Calculated properties

the reaction Ru(acac)* + H* → Ru* + Hacac* on Ru(10-15), Hacac: acetylacetone (enol), acac: acetylacetonate / optB88-vdW//rev-vdW-DF2 (remark: this method puts whole depositions too far uphill) / ΔE_rxn (species adsorbed separately): 0.53 eV